Simulation summary

Within DFT-r2SCAN, TaMo2 (Cmcm) (constrained to the WMo2 lattice) is found to have a bulk resistivity at room temperature of 5 uOhm cm.
MgTi2Zr (P4mm) was studied in DFT-r2SCAN, where its bulk resistivity at room temperature equals 64 uOhm cm.
Within DFT-PBEsol, Ir3Ru (Pm-3m) is found to have a bulk resistivity at room temperature of 5 uOhm cm.
Within DFT-r2SCAN, Pd5SnP (P4/mmm) is found to have a bulk resistivity at room temperature of 20 uOhm cm.
Within DFT-r2SCAN, SrMgIrGa (R3m) (constrained to the SrMgNiGa lattice) is found to have a bulk resistivity at room temperature of 34 uOhm cm.
Mg2Ni3As (R-3m) was studied in DFT-r2SCAN, where its bulk resistivity at room temperature equals 14 uOhm cm.
Mo3AsP2 (P-6m2) (constrained to the Ta3AsP2 lattice) was studied in DFT-PBEsol, where its bulk resistivity at room temperature equals 18 uOhm cm.
LaPtGe3 (I4mm) was studied in DFT-r2SCAN, where its bulk resistivity at room temperature equals 20 uOhm cm.
Within DFT-PBEsol, NbAl7 (Fm-3m) (remark: doubtful: two programs disagree under PBEsol) is found to have a bulk resistivity at room temperature of 44 uOhm cm.
Ta2NbW5 (P-4m2) was studied in DFT-PBEsol, where its bulk resistivity at room temperature equals 4 uOhm cm.
TiPdCu2 (Pmmn) (constrained to the TiPdAu2 lattice) was studied in DFT-PBEsol, where its bulk resistivity at room temperature equals 48 uOhm cm.
LaYIr2B2N2 (P4mm) was studied in DFT-r2SCAN, where its bulk resistivity at room temperature equals 36 uOhm cm.